C11H14N2O2 (C2/c) by r²SCAN+rVV10 => formation enthalpy -0.16 eV/atom